DFT results

formula & symmetry & theory & V/N [Å3/atom] \\
\hline
LaScCo2GeSi & Imm2 & PBEsol & 17.7 \\